Calculated properties

Q: What does BLYP+D3(BJ) give for In3AlP3As (space group Aem2)?
A: The calculated Eg is 0.9 eV.

Q: What does PBE0@PBE give for a (100)-oriented surface of orthorhombic C1 Cs1 N1 S1 (space group Pnma, No. 62) (4.0 Å slab)?
A: The calculated Eg is 6.0 eV.

Q: What does GGA-PBEsol give for CaCu5-type GdCo5 (remark: not the ground state)?
A: The calculated Eg is 0.0 eV.

Q: What does GGA-PBE give for the (11-20) surface of wurtzite HgSe (space group P63mc) (6.5 Å film)?
A: The calculated Eg is 1.1 eV.
When bulk HgSe (F-43m) is measured, the band gap is 0.0 eV (zero-gap material).

Q: What does GGA-PBEsol give for a (11-20)-oriented surface of trigonal As2 Mn1 Nb1 (space group P-3m1, No. 164) (3.4 Å slab)?
A: The calculated Eg is 0.0 eV.

Task: estimate the PBE+D3(BJ) result for monoclinic I2 N2 Nb1 W1 (space group Cm, No. 8).
Answer: calculated Eg 0.0 eV

Q: What does WC give for YGaO3 (space group R-3c)?
A: The calculated Eg is 4.0 eV.

Task: estimate the r²SCAN+rVV10 result for the (010) surface of AlNbO4 (space group Pbcn) (5.6 Å film).
Answer: calculated Eg 4.3 eV

Task: estimate the rev-vdW-DF2 result for a two-dimensional (2D) nanosheet of trigonal As5 O9 Tl3 (space group P31m, No. 157) (1L).
Answer: calculated Eg 2.0 eV

Task: estimate the GGA-PBEsol result for rock-salt ScBi (space group Fm-3m, No. 225).
Answer: calculated Eg 0.0 eV

Q: What does GGA-PBE give for PtSTe (space group P3m1)?
A: The calculated Eg is 0.0 eV.

Q: What does r²SCAN give for the (100) surface of YAl4N5 (space group C2/m) (4.3 Å film)?
A: The calculated Eg is 0.0 eV.

Task: estimate the GGA-PBE result for the (110) surface of TaMoCo2 (space group Pmmm) (8.6 Å film).
Answer: calculated Eg 0.0 eV

Task: estimate the GGA-PBEsol result for a (010)-oriented surface of monoclinic ordered Zr0.5Ti0.5Si0.5Ge0.5 (space group P21/m, No. 11) (5.6 Å slab).
Answer: calculated Eg 0.0 eV

Task: estimate the HSE06@PBE result for orthorhombic Al1 O4 Ta1 (space group Cmmm, No. 65).
Answer: calculated Eg 3.8 eV

Q: What does LDA give for trigonal Fe1 Mn1 Ni1 (space group P3m1, No. 156)?
A: The calculated Eg is 0.0 eV.